DFT results

| Crystal | Theory | Remark | Result |
|---|---|---|---|
| the reaction CHCCCHCCO* → CHCCCHC* + CO* on Ir(100) | rev-vdW-DF2 | - | d$_{TS}$(C–C) of the breaking bond 2.00 Å; rigid-slab imaginary frequency at the first-order saddle point, given as a positive number 518 cm⁻¹; net Bader charge of the adsorbate at the transition state -0.87 e; E$_{ZPE}$(TS) − E$_{ZPE}$(IS) -0.06 eV |
| CHC* → CH* + C* on Al/Cu-terminated θ-CuAl$_2$(101) | rev-vdW-DF2 | the saddle has no imaginary mode on a rigid slab; the surface itself rearranges | d$_{TS}$(C–C) of the breaking bond 2.33 Å; net Bader charge of the adsorbate at the transition state -3.63 e; E$_{ZPE}$(TS) − E$_{ZPE}$(IS) -0.07 eV |